Simulation summary

low-density amorphous InGaZnO4 (5.24 g/cm³), Zn atom (bonded to 4 O at 1.95 to 2.05 Å), quenched structure 6, no defects by r2SCAN with semicore states (remark: such values missed their lab check; a learned potential made the glass; the sign means little, as η is near 1) -> QCC C_Q for Zn-67 20.5 MHz